Ti2Te (space group I4/mmm), (100) surface, 8.7 Å film
functional: DFT (PBEsol)
density of states within about 0.2 eV of the Fermi level: 1.056 states/eV per atom

Ti2Sn3S6Se4 (space group C2/m), sheet, 2 layers
functional: r2SCAN+D3(BJ)
density of states within about 0.2 eV of the Fermi level: 0.113 states/eV per atom

WPd3 (space group Pmmn)
functional: DFT (r2SCAN)
density of states within about 0.2 eV of the Fermi level: 0.602 states/eV per atom

TiZn6 (space group R-3m), (0001) surface, 13.8 Å film
functional: DFT (r2SCAN)
density of states within about 0.2 eV of the Fermi level: 0.471 states/eV per atom

NbNi3 (space group R-3m), (0001) surface, 19.2 Å film
functional: r2SCAN+rVV10
density of states within about 0.2 eV of the Fermi level: 0.463 states/eV per atom

LaUAs$_{2}$ (space group P4/mmm, No. 123)
functional: MGGAC
density of states within about 0.2 eV of the Fermi level: 0.676 states/eV per atom
mean Fermi velocity: 2.326 10⁵ m/s
spin polarisation near the Fermi level: 71.54 %
largest spin moment on one atom: 2.486 μB

Zr$_{2}$TaFe (space group P4mm, No. 99), (110) surface plane, 8.8 Å film
functional: hybrid DFT (HSE06)
density of states within about 0.2 eV of the Fermi level: 0.515 states/eV per atom
spin polarisation near the Fermi level: -20.88 %
largest spin moment on one atom: 2.694 μB

Hf$_{4}$FePt (space group P4/mcc, No. 124), (101) surface plane, 8.3 Å film
functional: vdW-DF3-opt2
density of states within about 0.2 eV of the Fermi level: 1.096 states/eV per atom